Calculated properties

According to PBEsol, WC-type NbN has a heat of formation of -1.37 eV/atom. Measurements on NbN (hexagonal) find a formation enthalpy of -56.8 kcal/mol.
At the PBEsol level, tetragonal MnFeNi6 (P4/mmm) shows a heat of formation of -0.09 eV/atom.
At the PBE0@PBE level, monoclinic InAl2N3 (Cm) shows a computed bandgap energy of 3.46 eV.
At the SevenNet-l3i5+D3(BJ) (machine-learned potential) level, monoclinic ordered MgGe0.5Sn0.5O3 (Cc) shows a bulk modulus of 89 GPa.